DFT results

[GGA-PBE] Ga₂TaZr₄C₃ (R3m): modulus of rigidity = 103 GPa, Young's modulus E = 252 GPa
[r²SCAN] CsNaThF6 (R-3): modulus of rigidity = 15.1 GPa, Young's modulus E = 39.1 GPa
[r²SCAN+rVV10] CsHgP (P63/mmc): modulus of rigidity = 20 GPa, Young's modulus E = 51 GPa
[r²SCAN] SnCu₂SrSe₄ (Ama2): modulus of rigidity = 22 GPa, Young's modulus E = 57 GPa
[r²SCAN] Zn₃PdRhBa (P6̄m2): modulus of rigidity = 33.7 GPa, Young's modulus E = 89.5 GPa
[r²SCAN] cubic HfPbO₃: modulus of rigidity = 94 GPa, Young's modulus E = 240 GPa
[r²SCAN] Ga₂Ca₂O₅ (Ima2): modulus of rigidity = 69 GPa, Young's modulus E = 178 GPa
[r²SCAN] IrHf₂AgTe₄ (Fd3̄m): modulus of rigidity = 10 GPa, Young's modulus E = 28 GPa
[r²SCAN] MgZrS2 (P63/mmc), no spin: modulus of rigidity = 70 GPa, Young's modulus E = 173 GPa
[r²SCAN] HgPd₅P (P4/mmm): modulus of rigidity = 49 GPa, Young's modulus E = 133 GPa
[GGA-PBE] InRuSc₂ (P4/mmm): modulus of rigidity = 49 GPa, Young's modulus E = 125 GPa
[r²SCAN] Mo₃VSi₈ (P4/mmm): modulus of rigidity = 171 GPa, Young's modulus E = 403 GPa
[r²SCAN+rVV10] CsPdPO4 (I4/mcm): modulus of rigidity = 12 GPa, Young's modulus E = 31 GPa
[r²SCAN] BeU₂ (P6/mmm): modulus of rigidity = 196 GPa, Young's modulus E = 430 GPa
[GGA-PBE] Cu₂B₃S₂ (I4/m): modulus of rigidity = 11 GPa, Young's modulus E = 28 GPa
[GGA-PBE] Ti₄Mg₄B₆O₅ (R3̄m): modulus of rigidity = 166 GPa, Young's modulus E = 389 GPa
[r²SCAN] MgLiB (P6₃/mmc): modulus of rigidity = 32 GPa, Young's modulus E = 76 GPa
[r²SCAN] inverse Heusler NiFe₂Si: modulus of rigidity = 94 GPa, Young's modulus E = 246 GPa
[r²SCAN] Ir₂ScB₂ (Fddd): modulus of rigidity = 57 GPa, Young's modulus E = 157 GPa
[r²SCAN] Hf2V3Ru (P63/mmc): modulus of rigidity = 65.8 GPa, Young's modulus E = 176 GPa
[r²SCAN] Co₂LuGe₂ (I4/mmm): modulus of rigidity = 82 GPa, Young's modulus E = 209 GPa
[r²SCAN] NbVF6 (Fm-3m): modulus of rigidity = 29 GPa, Young's modulus E = 79 GPa
[r²SCAN+rVV10] BiAgK₂ (P6₃/mmc): modulus of rigidity = 12 GPa, Young's modulus E = 30 GPa
[r²SCAN+U] CoK₂O₃ (Cmcm): modulus of rigidity = 25 GPa, Young's modulus E = 66 GPa
[r²SCAN] Pd₂EuAs₂ (I4/mmm): modulus of rigidity = 34 GPa, Young's modulus E = 91 GPa
[r²SCAN] KCmPd₆ (Fm3̄m): modulus of rigidity = 33 GPa, Young's modulus E = 90 GPa
[r²SCAN] BiYb₃Li₃Sb₂ (P6̄2m): modulus of rigidity = 32.3 GPa, Young's modulus E = 76 GPa
[r²SCAN] NiBa₂Ge₃ (P6/mmm): modulus of rigidity = 37 GPa, Young's modulus E = 90 GPa
[r²SCAN] CoGdB₂ (Pnma): modulus of rigidity = 104 GPa, Young's modulus E = 253 GPa
[r²SCAN] BaZn₃V₂O₁₀H₂ (R3̄m): modulus of rigidity = 39 GPa, Young's modulus E = 103 GPa
[r²SCAN] AlCuS₂ (Pna2₁): modulus of rigidity = 38 GPa, Young's modulus E = 98 GPa
[r²SCAN] ReMoVB₆ (P3m1): modulus of rigidity = 260 GPa, Young's modulus E = 611 GPa